Formula, Case, Method, Remark, Result
reaction Ni(CH2CHCH2)(Cp)* → Ni(cyclo[CCHCHCHCH])(CH2CHCH2)* + H* on Si-terminated NiSi2(111) precovered with 2.6 N(CH3)2 per nm², 1.15 nm² cell, harmonic transition-state theory on rev-vdW-DF2, "this method missed its lab check on clean surfaces' barriers; may be too fast, as any rise to the separated fragments isn't counted", "lg(k_fwd/s⁻¹) at 200 °C 2.5; lg(k_fwd/s⁻¹) at 300 °C 4.3; lg(k_fwd/s⁻¹) at 400 °C 5.6; log10 of the reactive sticking probability at 300 °C, assuming no blocking by the layer -3.6"
"loss of one H atom from adsorbed BH₃ to the Mo(321) surface, leaving BH₂* and H*, at a fluorine precoverage of 10.8 atoms per nm²", 1.11 nm² cell, harmonic transition-state theory on r2SCAN+rVV10//rev-vdW-DF2, "the same calculation in rev-vdW-DF2 missed its lab check on clean surfaces' barriers; the layer rearranges into a higher form than its reference, and a lower one may exist", lg(k_fwd/s⁻¹) at 200 °C 12.1; lg(k_fwd/s⁻¹) at 300 °C 12.3; lg(k_fwd/s⁻¹) at 400 °C 12.4
(CH₃)₃CNH₂* dissociation to CH₃C(CH₂)(CH₃)NH₂* and H* on the PhEt-covered Ru(0001) surface (1.3 PhEt/nm²), "1.59 nm² cell, PhEt: ethylbenzene", harmonic transition-state theory on r2SCAN+rVV10//rev-vdW-DF2, "the same calculation in rev-vdW-DF2 missed its lab check on clean surfaces' barriers; any barrier to entering the layer is left out; may be too fast, as any rise to the separated fragments isn't counted", "log10 of the reactive sticking probability at 300 °C, assuming no blocking by the layer 0.0"
oxygen interstitial close to the amorphous HfO₂/amorphous InGaZn₄O₇ interface, "0.1 Å into the amorphous HfO2 from interface 2, bonded to 1 O at charge +2, bonded to 2 Hf + 1 In at charge -2", HSE06, one site in one model; a metastable level; the defect moves or rebonds away from this site; not converged with the cell's size; this method missed its lab check, "trap energy E_T − E_V for the +1/-2 transition, with respect to the a-InGaZn₄O₇ valence band 1.74 eV"